Within r2SCAN, Sn₁₃Ge₄ in Fd3̄m, cubic is found to have a shear modulus of elasticity of 24 GPa and a Young's modulus E of 60 GPa.